Calculated properties

a shorted metal-ferroelectric-metal structure of Pca2_1 HfO<sub>2</sub>(001) with Mo(110) as top and bottom electrodes (8 cation planes thick, bcc Mo strained to fit the film, abrupt single-domain model, polarization counted from cubic fluorite, with 1/2 O added and 1/2 H added for each outermost cation at its top interface) was studied in LDA on r²SCAN+rVV10 geometries (remark: not checked against measurements), where its difference in electron barrier height averaged over both contacts (upward minus downward polarisation) equals -0.31 eV and its [E(P↑) − E(P↓)]/A equals -0.10 J/m^2. Ti-substituted Hf<sub>0.75</sub>Zr<sub>0.25</sub>O<sub>2</sub> (monoclinic, P21/c) with a Ti cation fraction of 6.25% (fully relaxed, single Hf<sub>23</sub>Zr<sub>7</sub>Ti<sub>2</sub>O<sub>64</sub> SQS) was studied in PBEsol (remark: not checked against measurements), where its mean high-frequency relative permittivity equals 5.17. Within r2SCAN, La<sub>Ca</sub>-La<sub>Ca</sub> in alpha-CaF<sub>2</sub> (lowest-energy configuration for each charge state) (remark: the spin is unsure; the supercell may bias an open shell's anisotropy; not checked against measurements) is found to have a lowest eigenvalue of the elastic dipole tensor in charge state 0 (positive for lattice expansion) of 8.7 eV, a middle principal value of the elastic dipole tensor P<sub>ij</sub> at q = 0 (positive = expands the crystal) of 13.1 eV and a largest principal value of the elastic dipole tensor in charge state 0 (positive for lattice expansion) of 18.8 eV. Within r2SCAN, zinc-blende SiC (3C, F-43m) with 3.12% V substitution on the Si sublattice (1.5×10²¹ dopants/cm³) (periodic dopant array, charge state q = 0, cell fixed to the undoped r2SCAN lattice, local symmetry -42m, no SOC) (remark: not checked against measurements; another form is close in energy, and other methods may prefer it) is found to have a calculated average position of the spin-majority impurity-derived gap band with respect to the valence band top of 1.28 eV, a calculated E<sub>bottom</sub>(in-gap impurity band, majority spin) − E<sub>V</sub> of 1.19 eV, a calculated energy from the top of the valence band to the top of the majority-spin impurity band within the bandgap of 1.35 eV, a filling fraction of the dopant-induced majority-spin band in the gap of 100 %, a proportion of the impurity-induced majority-spin gap states residing on vanadium of 82 % and a contribution from the neighbours of V to the impurity band in the band gap (majority spin) of 4 %. Within r2SCAN, an O atom (bonded to 2 Ga and 1 Zn at 1.85 to 2.02 Å) in amorphous Ga-Zn oxide (Ga:Zn = 2:1) (defect-free, quenched sample 4) (remark: such values missed their lab check; a learned potential made the glass) is found to have an oxygen-17 quadrupolar coupling C_Q of 4.77 MHz and an asymmetry parameter η of the electric field gradient tensor of 0.59. the reaction RuCl4* + H* → RuCl3* + HCl* on Al-terminated RuAl(100) precovered with 16.7 H per nm² (1.07 nm² cell) was studied in RPBE//rev-vdW-DF2 (remark: the layer rearranges into a higher form than its reference, and a lower one may exist; it may split as it lands; the barrier may be too high, as the path starts above the reactants' lowest state; only an estimate, as no saddle converged; further bonds break past the saddle), where its barrier height from the separately adsorbed reactants equals 4.05 eV. Within PBEsol (partly with r²SCAN force constants) + T-matrix, Pb on Si's site in zinc-blende GeSi (space group F-43m) (ordered model, neutral) (remark: not checked against measurements; the real, disordered material conducts heat much less well) is found to have a lowest resonance frequency of phonon scattering from scattering phase shifts, sharp and broad resonances alike of 1.5 THz. A Sb atom (in C6H18ClInSbSi2; bonded to 2 Si and In) of the adsorbed product of the step O-InCl2* + Sb(SiMe3)3 → O-InCl(Sb(SiMe3)2)* + SiMe3Cl (earlier: InCl3 monomer binds at O-H and loses Cl as HCl) on α-cristobalite SiO2(101) with 4.9 single silanols per nm² (coverage 0.61 per nm²) was studied in r²SCAN on r²SCAN+rVV10 geometries (remark: the product may have lower forms), where its ground-state Bader charge of Sb equals -0.43 e. Within HISS, Al<sub>Hf</sub> in HfO<sub>2</sub> (space group Pca2<sub>1</sub>) (net magnetization 1 μB (q = 0), 0 μB (q = -1)) (remark: the same atoms are lower as another defect) is found to have a ΔQ in the one-dimensional configuration coordinate diagram (0/-1) of 3.65 amu^½ Å and a maximum atomic displacement between charge states 0 and -1 of 0.23 Å. NH<sub>3</sub> adsorbed on Cl-precovered Rh(211) with 5.6 Cl atoms per nm² (lateral cell area: 1.07 nm²) was studied in rev-vdW-DF2, where its shortest adsorbate-to-substrate N–Rh bond distance equals 2.13 Å and its nitrogen–hydrogen bond length in the adsorbate equals 1.03 Å. Within HSE06, Co on Zr's site in monoclinic ZrO2 (space group P21/c) (charge +1, spin 2, about C1 symmetry, nucleus: Co with 6 O at 1.73 to 2.19 Å, part of the defect and with the most spin) (remark: transition-metal guests' couplings missed their lab check; a lower, rearranged state exists; the ground state is unsure; the orbital term is left out, and may be large) is found to have a ⁵⁹Co HFC principal value A<sub>ii</sub> of least magnitude of -7.26 MHz, a ⁵⁹Co principal A value (middle by magnitude) of -68.4 MHz, a ⁵⁹Co principal hyperfine coupling constant of largest magnitude of -128 MHz and a ⁵⁹Co isotropic HFC constant (core-electron contribution) of -169 MHz. Within PBEsol on HSE06 geometries, Ti<sub>Si</sub>-S<sub>C</sub> in 4H-SiC (4H polytype, charge 0, spin 1, on the quasi-cubic site of C and the quasi-cubic site of Si, about C3v symmetry, nucleus: C with 3 Si at 1.81 to 1.83 Å and 1 Ti at 2.06 Å, 2.06 Å from the atom with the most spin, mean of 3 alike) is found to have an A<sub>iso</sub>(¹³C) of -5.34 MHz, a ¹³C anisotropic hyperfine parameter b (A∥ = a + 2b) of 1.49 MHz and a Voronoi spin population of the atom of 0.040 electrons. Within HSE06, N<sub>O</sub>-Al<sub>Si</sub> in zircon (ZrSiO<sub>4</sub>) (charge +3, spin 1/2, about C1 symmetry, nucleus: N with 1 O at 1.16 Å, part of the defect and with the most spin) is found to have an isotropic hyperfine parameter A<sub>iso</sub> of ¹⁴N of 20.4 MHz, an axial part b of the ¹⁴N hyperfine interaction (A∥ = a<sub>iso</sub> + 2b) of 42.1 MHz, an e²Qq/h (¹⁴N) of 7.41 MHz, a η<sub>Q</sub> of 0.35, a Voronoi spin population of the atom of 0.705 electrons and a net s-electron spin within the atom's projector augmented-wave sphere of 0.015 electrons. Within transition-state theory on HSE06-D3(BJ)//r²SCAN+rVV10, the reaction O-GaMe2* + H2O → O-GaMe(OH)* + CH4 (co-reactant's ligand exchange; following O-H* + GaMe3 → O-GaMe2* + CH4; the grafted Ga is bonded to one O and one OH of the surface) on hydroxylated α-Al2O3(0001), with 15.3 bridging OH per nm² (1.37 nm² cell) (remark: r2SCAN+rVV10 missed its lab check on barriers) is found to have a log10 of the reaction rate per free site (s⁻¹) from the gas phase at 1 Torr and 100 °C of -4.4, a log10 of the reaction rate per free site (s⁻¹) from the gas phase at 1 Torr and 200 °C of -3.0, a log10 of the reaction rate per free site (s⁻¹) from the gas phase at 1 Torr and 300 °C of -2.1, a log10 of the reaction rate per free site (s⁻¹) from the gas phase at 1 Torr and 400 °C of -1.4, a lg(k/s⁻¹) for passage over the barrier from the adsorbed state at 100 °C of -1.4 and a lg(k/s⁻¹) for passage over the barrier from the adsorbed state at 200 °C of 1.7. Within rev-vdW-DF2 with spin-orbit coupling, a bilayer of PtSSe (Se-Pt-S from the bottom) on H-MoTe2 in AbA CbA stacking (atomic planes listed from the bottom, A/B/C for anions, layers strained to share one in-plane unit cell) (remark: not checked against measurements) is found to have a valence band edge E<sub>v</sub>(K) relative to the vacuum above the top surface of -5.913 eV, a fraction of the VBM state localized on layer 1 from the bottom of 98 %, a fraction of the VBM state localized on layer 2 from the bottom of 2 %, a CBM energy at 0.73 of the distance from Γ to K, referenced to the top-surface vacuum level of -5.095 eV, a layer 1 contribution to the CBM (layers counted from the bottom) of 18 % and a layer 2 contribution to the CBM (layers counted from the bottom) of 82 %. free-standing defect-free H-phase MoS<sub>2</sub> monolayer with one Cr adatom, at 4% biaxial tensile strain (adsorption site, 81-atom periodic sheet) was studied in HSE06+rVV10 on r²SCAN+rVV10 geometries (remark: the spin state depends on the k-mesh), where its HOMO energy referenced to vacuum at the atom-bearing face equals -4.92 eV and its lowest unoccupied level relative to vacuum on the atom side equals -4.56 eV.